DFT results

dititanium oxide (space group Fd-3m, No. 227); r²SCAN; density 5.09 g/cm³; energy above competing phases 157 meV/atom; cohesive energy 5.90 eV/atom; states at Fermi level 0.42 per eV per atom [lab value: Ti2O (hexagonal, P-3m1): density 5 g/cm³ (X-ray density)]
Nb₄SiC₂ (space group Cmcm, No. 63), isolated Cu solute atom; r²SCAN; heat of solution of Cu -0.21 eV; heat of solution of Cu at saturation -0.19 eV; change of volume by one atom of Cu -0.3 Å³; excess of the heat at saturation over that from the element 0.02 eV
CuGeSiO₅ (space group P2₁/m, No. 11); r2SCAN+U+rVV10; volume 11.8 Å³ per atom
cesium actinium oxide CsAcO₂ (space group P6₃/mmc, No. 194), (0001) slab; r2SCAN+rVV10 (remark: may be polar); surface energy 1.35 J/m²
(101)-oriented Ba₄GeO₃ surface (space group P2₁/m, No. 11); r²SCAN; adsorption energy of whole NH3 in r2SCAN -0.55 eV
strontium lanthanum gallium oxide SrLaGa₃O₇ (space group Cmm2, No. 35); r²SCAN; bulk modulus 108 GPa
B-niobium(V) oxide (space group C2/c, No. 15); a fit to the RPA's screening (on r2SCAN's bands); inverse range of the screening 1.39 Å⁻¹
(01-15)-oriented Y₂Al₂Si₂As surface (space group R-3m, No. 166); r²SCAN (remark: on (01−15), N next to Al, H to Al and Si); barrier to splitting gaseous NH3 in r2SCAN 0.02 eV; barrier to splitting adsorbed NH3 in r2SCAN 1.04 eV; transition-state energy for splitting NH3 in r2SCAN 0.02 eV
indium gallium nitride InGaN₂ (space group P-4m2, No. 115), temperature: 300, carriers: electrons, doping: 19; r²SCAN; ratio of the best axis's peak power factor with electrons at 300 K by AMSET to the worst axis's at that doping 1.3; peak figure of merit with electrons at 300 K for an assumed lattice 0.17; electrons' deformation potential 3.1 eV; electronic permittivity, as AMSET was given it 7.6; static permittivity, as AMSET was given it 12.8; polar phonon's effective energy 74 meV
aluminum vanadium oxide AlV₃O₉ (space group P-6c2, No. 188); r2SCAN+U; net moment 0.00 μB per atom
thallium strontium oxide Tl₂Sr₃O₄ (space group P-3m1, No. 164); r2SCAN+rVV10; density 7.16 g/cm³; energy above competing phases 0 meV/atom; cohesive energy 4.71 eV/atom
Al₃SbTe₃ (space group P6₃mc, No. 186); r2SCAN+rVV10; density 4.48 g/cm³; cohesive energy 3.46 eV/atom